Computed values

a bilayer of GaSe-type Ga2SSe (S-Ga-Ga-Se from the bottom) in AbbA CbbC stacking (sites lettered from the bottom, anions in capitals) was studied in HSE06-D3(BJ) on r2SCAN+rVV10 geometries (remark: not checked against measurements), where its electrostatic potential step (vacuum above minus below) equals 425.3 mV. Within r2SCAN+rVV10, the ligand transfer F* + AlCl3 → Cl* + AlFCl2, which hands Cl to a top In atom (originally bonded to 6 F) on (01-12) InF$_3$ surface (1.17 nm² slab cell) (remark: this method missed its lab check on barriers; a higher saddle may lie on the way; a lower path may exist) is found to have an activation barrier (from the adsorbed state) of 0.61 eV, a transition-state energy (relative to the separated reactants) of -1.91 eV and a reverse barrier (from the adsorbed products) of 0.13 eV. A complex of Be replacing Ga and Si replacing In ($\mathrm{Be_{Ga}}$–$\mathrm{Si_{In}}$) in CuAu-I ordered In$_{0.5}$Ga$_{0.5}$As (In and Ga in alternate (001) planes (the real alloy is mostly random), charge 0, atom: Si with 4 As at 2.40 to 2.42 Å, part of the defect) was studied in r2SCAN meta-GGA, where its Bader charge of Si (ground state) equals 1.08 e. Within optB88-vdW//rev-vdW-DF2, the surface reaction Mo(PF$_3$)$_4$* → Mo(PF$_3$)$_3$* + PF$_3$* on tetragonal MoSi$_2$(110) (Mo/Si termination) (remark: this method puts whole depositions too far uphill; a ligand is bound by another atom than usual) is found to have a reaction energy (each species adsorbed separately) of -1.18 eV. Within r2SCAN meta-GGA, Rh replacing In ($\mathrm{Rh_{In}}$) in bixbyite In$_2$O$_3$ (at the In site with 6 O neighbors (average distance 2.18 Å), spin moment 2 μB in the +2 charge state and 1 μB in the +1 charge state) (remark: the carrier changes its orbital on the way; from an extrapolated curve; such barriers missed their lab check, and real ones can be far lower) is found to have a classical capture barrier from the configuration-coordinate curves (electron capture at charge +2) of 0.33 eV. An O atom (bonded to 4 Zn; 3.81 Å from the defect) at an O vacancy with one H 2.9 Å away (charge -1; as H on metal; the missing O was bonded to 4 Zn; the metals nearest to the vacant site are Zn at 1.5 Å, Zn at 1.6 Å, Zn at 1.8 Å, Zn at 2.3 Å and Zn at 3.2 Å) in amorphous indium-zinc oxide (1:2 In:Zn) was studied in HSE06 on r2SCAN geometries (remark: such values missed their lab check; a learned potential made the glass; it may ionize in a larger cell; metals trap two of the electrons, and in HSE06 such forms are almost never as stable as charge +1), where its quadrupole coupling C_Q of ¹⁷O equals 2.39 MHz. A Hf atom (in C6H18HfN3; bonded to 3 N, and to Ge of the surface) of the adsorbed product of the step Ge-H* + Hf(NMe2)4 → Ge-Hf(NMe2)3* + HNMe2 on H/Ge(111) (1 ML, one H on each top Ge) (surface concentration Γ = 0.80 nm⁻²) was studied in PBEsol ΔSCF on r2SCAN+rVV10 geometries (remark: not checked against measurements; the product may have lower forms; less sure, as electrons probably drifted into a level that the hole pulls down; less sure for a transition metal in a compound), where its core-level Hf 4f7/2 binding-energy shift (relative to Hf bonded to 4 N in gaseous Hf(NMe2)4) equals 0.03 eV. the scission by HF(aq) with H$_3$PO$_4$(aq) of the Si–N bond in the Si(NHSiH$_3$)$_2$(OH)-NHSiH$_3$ cluster model of SiN_x (3 additional explicit water molecules, 1 M preassociated etchant, associative pathway) was studied in r2SCAN-D4/SMD//B3LYP-D4 (remark: this method missed its lab check), where its Gibbs energy of the second intermediate relative to the separated reactants (adduct, 25 °C) equals 4.2 kJ/mol.